Computed values

## CH3CH(CH3)OH(a) → CH3CH(CH3)O(a) + H(a) on the Ir(111) facet
r²SCAN+rVV10//rev-vdW-DF2 results
remark: the same calculation in rev-vdW-DF2 missed its lab check
activation barrier relative to the adsorbed reactant: 0.75 eV
apparent activation barrier, referenced to the gas-phase reactant: -0.34 eV

## reaction Mo(cyclo[CCHCHCHCH])(Cp)* → Mo(Cp)* + cyclo[CCHCHCHCH]* on Si-terminated tetragonal MoSi2(112)
r²SCAN+rVV10//rev-vdW-DF2 results
remark: the same calculation in rev-vdW-DF2 missed its lab check
activation barrier relative to the adsorbed reactant: 0.55 eV

## H transfer from adsorbed cyclo[CH2CH2CH2CH2CH2CH2CHCH] to the Si-terminated PtSi(011) surface (indexed with b < a < c) to form adsorbed cyclo[CH2CH2CH2CHCH2CH2CHCH]
optB88-vdW//rev-vdW-DF2 results
remark: the same calculation in rev-vdW-DF2 missed its lab check
activation barrier relative to the adsorbed reactant: 2.33 eV
apparent activation barrier, referenced to the gas-phase reactant: 0.42 eV

## N(CH3)2(a) → CH3NCH2(a) + H(a) on the Rh(111) facet
optB88-vdW//rev-vdW-DF2 results
remark: the same calculation in rev-vdW-DF2 missed its lab check
activation barrier relative to the adsorbed reactant: 0.54 eV